1T-titanium(IV) telluride, with the lattice vectors of ZrTe2 by PBE+D3(BJ) → bulk resistivity × MFP, basal plane 24.78 10⁻¹⁶ Ω m², ρ_0 × λ (∥ c) 49.20 10⁻¹⁶ Ω m²
B2 nickel monoaluminide (No. 221) by PBEsol → bulk resistivity × MFP, basal plane 7.290 10⁻¹⁶ Ω m², ρ_0 × λ (∥ c) 7.301 10⁻¹⁶ Ω m²
MoP (P-6m2) by PBEsol → bulk resistivity × MFP, basal plane 12.46 10⁻¹⁶ Ω m², ρ_0 × λ (∥ c) 8.951 10⁻¹⁶ Ω m²
Sn2AuAg (No. 164) by PBE → bulk resistivity × MFP, basal plane 9.919 10⁻¹⁶ Ω m², ρ_0 × λ (∥ c) 14.63 10⁻¹⁶ Ω m²
L10 CuAu (No. 123), pressure: 4.5 GPa by PBE → bulk resistivity × MFP, basal plane 7.905 10⁻¹⁶ Ω m², ρ_0 × λ (∥ c) 8.966 10⁻¹⁶ Ω m²
NbVN2 (P3m1) by PBE → bulk resistivity × MFP, basal plane 15.20 10⁻¹⁶ Ω m², ρ_0 × λ (∥ c) 15.77 10⁻¹⁶ Ω m²
Zr2Ag (I4/mmm), at 4.5 GPa by PBEsol → bulk resistivity × MFP, basal plane 13.05 10⁻¹⁶ Ω m², ρ_0 × λ (∥ c) 11.30 10⁻¹⁶ Ω m²
Ag2YB2C (No. 139) by PBEsol → bulk resistivity × MFP, basal plane 13.66 10⁻¹⁶ Ω m², ρ_0 × λ (∥ c) 16.77 10⁻¹⁶ Ω m², Poisson's ratio (Voigt–Reuss–Hill average) 0.339, polycrystalline longitudinal sound velocity 5.608 km/s, transverse acoustic velocity v_T in polycrystalline form 2.766 km/s, Debye temperature (elastic) 389.9 K
NiPtMn (No. 156), with the lattice vectors of MnFeNi by PBEsol → bulk resistivity × MFP, basal plane 3.925 10⁻¹⁶ Ω m², ρ_0 × λ (∥ c) 6.143 10⁻¹⁶ Ω m²
L11 PtPd by PBEsol → bulk resistivity × MFP, basal plane 4.115 10⁻¹⁶ Ω m², ρ_0 × λ (∥ c) 4.429 10⁻¹⁶ Ω m²
NbW2 (No. 139), with the lattice vectors of W2Mo by PBEsol → bulk resistivity × MFP, basal plane 8.344 10⁻¹⁶ Ω m², ρ_0 × λ (∥ c) 9.545 10⁻¹⁶ Ω m²
hexagonal close-packed zinc metal by PBEsol → bulk resistivity × MFP, basal plane 10.58 10⁻¹⁶ Ω m², ρ_0 × λ (∥ c) 7.274 10⁻¹⁶ Ω m²
TaHfN2 (No. 160) by PBEsol → bulk resistivity × MFP, basal plane 11.70 10⁻¹⁶ Ω m², ρ_0 × λ (∥ c) 10.55 10⁻¹⁶ Ω m²
AlCuCoTa (No. 99) by PBE → bulk resistivity × MFP, basal plane 9.044 10⁻¹⁶ Ω m², ρ_0 × λ (∥ c) 26.81 10⁻¹⁶ Ω m²
WC-type tantalum(IV) carbide (No. 187) by PBEsol → bulk resistivity × MFP, basal plane 5.907 10⁻¹⁶ Ω m², ρ_0 × λ (∥ c) 9.822 10⁻¹⁶ Ω m²
EuGe2-type calcium disilicide by LDA → bulk resistivity × MFP, basal plane 24.17 10⁻¹⁶ Ω m², ρ_0 × λ (∥ c) 43.38 10⁻¹⁶ Ω m²